When ordered In0.75Ga0.25Sb in No. 42 is calculated with PBEsol+D3, the cell volume per atom is 32.9 Å³/atom.

We ran HSE06 on a film, in (10-10) orientation, of Y6GaAs2 (roughly 14 angstroms thick, using the ordered phase's crystallographic axes, outermost yttrium atoms replaced by lanthanum) and found that its computed energy band gap is 0.00 eV.

We ran LDA on C substituting for N in MgY2AlN in P4/mmm (1 in 8) (remark: doubtful: it includes the strain energy of another functional's geometry) and found that its substitution energy is 3.37 eV.

We ran mBEEF on a (110) slab of Y2RhPd in No. 225 (film thickness 4.8 Å) (remark: doubtful: it includes the strain energy of another functional's geometry) and found that its γ_surf is 1.01 J/m².

When a sheet of PbBi2Po4 in R-3m (1 layer) is calculated with r2SCAN+rVV10, the E_form is -0.15 eV/atom.

We ran LDA on CoNi in No. 187 and found that its DOS within ~0.4 eV of EF is 1.163 states/eV per atom, its spin polarisation in the vicinity of the Fermi level is -64.93 %, its highest spin magnetic moment among all atomic sites is 1.618 μB and its mL (most magnetic element) is 0.074 μB. Experiment gives CoNi (Fm-3m) an ordered moment of 1.8 μB (for Co, neutron diffraction).

We ran r2SCAN on an yttrium dopant on a zirconium site (next to 12 Cr, 3 Ta and 1 Zr) in Zr3TaCr8 in No. 8 (1 in every 9 substituted) and found that its DOS within ~0.4 eV of EF is 0.679 states/eV per atom.

When a neutral missing tin atom in Mg7InSn2 in No. 139 (30-atom cell, chemical potentials of the pure elements) is calculated with SevenNet-l3i5 (machine-learned potential) (remark: doubtful: it relaxed to a cell whose proportions differ from the given one's by over 8%), the defect formation enthalpy ΔHf is 1.47 eV.

When Sn4P5N3 in R3 is calculated with r2SCAN+rVV10 (remark: doubtful: it includes the strain energy of another functional's geometry), the ΔH_mix relative to SnN2 (Pa-3) and SnP2 (Pa-3) is 84.30 meV/atom.

When a hafnium dopant on a niobium site in Sc2NbSi2 in No. 127 (1 in every 6 substituted) is calculated with r2SCAN, the DOS within ~0.4 eV of EF is 0.772 states/eV per atom.

We ran GAM on a sodium dopant on a rubidium site in RbKPdBr4 in No. 47 (1 in every 8 substituted) (remark: doubtful: it includes the strain energy of another functional's geometry) and found that its substitution energy is 0.76 eV.

When Hf substituting for Sc in wolframite-type ScTaO4 in P2/c (1 in 4) is calculated with r2SCAN+rVV10, the substitution energy is 1.88 eV.